Simulation summary

| crystal | space group | case | method | remark | γ_surf [J m⁻²] | experiment |
|---|---|---|---|---|---|---|
| GaTlTe2 | No. 140 | (100) surface plane, film thickness 4.2 Å | DFT (LDA) | doubtful: it includes the strain energy of another functional's geometry | 0.3 | - |
| Mg3Zn2O5 | C2/m | (100) surface, 17.3 Å film | DFT (LDA) | doubtful: it includes the strain energy of another functional's geometry | 3.1 | - |
| LiInSe2 | Pna21 | (010) surface, 4.2 Å film | PBEsol+D3(BJ) | doubtful: it includes the strain energy of another functional's geometry | 0.6 | - |
| cinnabar HgTe | - | (10-10) surface plane, film thickness 6.5 Å | DFT-PBEsol | - | 0.3 | - |
| In2TeSe | No. 123 | (110) surface plane, film thickness 12.2 Å | DFT-PBE | - | 0.1 | - |
| VLiCs2S4 | No. 70 | (100) surface plane, film thickness 4.4 Å | DFT-PBEsol | - | 0.9 | - |
| LaRbF4 | No. 166 | (11-20) surface plane, film thickness 4.2 Å | DFT (LDA) | - | 0.5 | - |
| Al3Ni2Co | No. 164 | (10-10) surface plane, film thickness 14.0 Å | PET-MAD-S 1.6 (machine-learned potential) | - | 2.2 | - |
| 2H-AlP | - | (11-20) surface plane, film thickness 3.9 Å | DFT-PBE | - | 0.7 | - |
| GaInSb2 | No. 8 | (010) surface plane, film thickness 5.7 Å | DFT-PBEsol | - | 0.3 | - |
| Cu3AgPt2 | No. 38 | (010) surface plane, film thickness 7.4 Å | rev-vdW-DF2 | doubtful: it includes the strain energy of another functional's geometry | 1.7 | - |
| CsCl-type TlI | No. 221 | (110) surface plane, film thickness 5.9 Å | DFT-r2SCAN | - | 0.1 | - |
| rutile WO2 | No. 136 | (001) surface plane, film thickness 9.3 Å | DFT (LDA) | doubtful: it includes the strain energy of another functional's geometry | 2.1 | - |
| GaP | - | (110) surface plane, film thickness 9.6 Å | PBE+D3(BJ) | - | 1.0 | surface energy = 0.94 J/m² ((110) face, fracture energy, fracture experiments) |
| WN | No. 186 | (10-10) surface plane, film thickness 10.1 Å | DFT-PBE | - | 1.0 | - |
| Cr3B4 | No. 71 | (100) surface plane, film thickness 7.2 Å | DFT-PBE | doubtful: it includes the strain energy of another functional's geometry | 3.7 | - |
| NiPdSi2 | No. 11 | (010) surface plane, film thickness 6.7 Å | DFT-r2SCAN | doubtful: it includes the strain energy of another functional's geometry | 1.7 | - |
| BiThSe | No. 129 | (100) surface plane, film thickness 10.8 Å | MACE-MPA-0 (machine-learned potential) | - | 0.5 | - |
| galena (PbS) | No. 225 | (001) surface plane, film thickness 11.8 Å | DFT-PBE | - | 0.2 | - |
| Zr4TaC5 | I4/mmm | (110) surface, 9.2 Å film | rev-vdW-DF2 | doubtful: it includes the strain energy of another functional's geometry | 1.8 | - |
| Ag2Au | No. 164 | (0001) surface plane, film thickness 7.2 Å | revPBE | - | 0.8 | - |
| Cd5S4Se | No. 160 | (11-20) surface plane, film thickness 8.3 Å | PET-OMAD-S (machine-learned potential) | - | 0.4 | - |
| hexagonal WO3 | P6/mmm | (11-20) surface, 4.9 Å film | DFT-PBE | doubtful: it includes the strain energy of another functional's geometry | 1.8 | - |
| Na2Au | I4/mcm | (101) surface, 8.7 Å film | PET-OMAD-S (machine-learned potential) | - | 0.4 | - |